We ran DFT (PBEsol) on HfZr2Ru3 (P4/mmm) and found that its elastic stiffness c33 is 369.3 GPa, its elastic stiffness c44 is 73.19 GPa, its direction-averaged Drude plasma frequency is 4.672 eV, its Drude plasma frequency for light polarized in the basal plane is 4.781 eV, its unscreened plasma frequency along c is 4.444 eV and its direction-averaged ρλ is 17.46 10⁻¹⁶ Ω m². We ran DFT (PBEsol) on BaSr2Pb3S6 (C2/m) (with the lattice vectors of BaCa2Pb3S6) and found that its static k value is 22.8. When Nb2VCu (Ama2) is calculated with DFT (r2SCAN), the volume per atom is 15.5 Å³/atom. We ran DFT (PBEsol) on Tl2PbI4 (C2/m) (remark: without LO-TO splitting) and found that its top zone-centre optical mode is 98 cm-1. When Cs2HgSe2 (I4/mmm) is calculated with DFT (PBEsol), the static k value is 6.4. When BeAlSiP3 (Cc) is calculated with DFT (PBEsol), the bulk modulus B0 is 92 GPa. When InGaBP3 (P3m1) (uniaxial strain ε = -2% along [0001]) is calculated with hybrid DFT (HSE06), the calculated minimum direct band gap is 0.857 eV. When Ru2HfSi (P4/mmm) is calculated with PET-OMAD-S (machine-learned potential), the volume per atom is 14.3 Å³/atom.